Simulation summary

| formula | symmetry | theory | result |
|---|---|---|---|
| RbBe2F5 | R3 | PET-MAD, harmonic (on a structure that the potential relaxed and DFT didn't) | lowest optical phonon at Γ (negative if imaginary) by a learned potential 76 cm⁻¹; highest phonon at Γ without the LO shift by a learned potential 1016 cm⁻¹; lowest phonon among the waves that double the cell (negative if imaginary) by a learned potential 11 cm⁻¹; most imaginary phonon (negative, or 0 if there is none) by a learned potential 0 cm⁻¹; top of the phonon spectrum by a learned potential 1092 cm⁻¹; mean phonon frequency by a learned potential 385 cm⁻¹ |
| Ca2KRbP2 | No. 129 | r²SCAN+rVV10 | energy above competing phases 0 meV/atom |